formula & method & remark & thermochemical threshold at 0 K [eV] \\
\hline
gas-phase dissociative electron attachment e⁻ + SnMe3(OAc) → SnMe2(OAc)⁻ (rearranged) + CH3 & r2SCAN-D4//ωB97X-D3(BJ) & not checked against measurements & 0.56 \\
the gas-phase ion-pair formation e⁻ + MoO(OH)2 → MoO(OH)⁺ + OH⁻ + e⁻ & r2SCAN-D4//ωB97X-D3(BJ) & not checked against measurements; a ground state's spin is unsure & 10.80 \\
reaction WF$_2$(NH$_2$)(g) + e⁻ → WF(NH$_2$)⁺(g) + F⁻(g) + e⁻ & ωB97M-V//ωB97X-D3(BJ) & not checked against measurements; a ground state's spin is unsure & 9.98 \\
gas-phase dissociative electron attachment e⁻ + RhCp(CO)(SMe2) → Rh(CO)(SMe2) + Cp⁻ & PBE0-D3(BJ)//ωB97X-D3(BJ) & not checked against measurements & 1.59 \\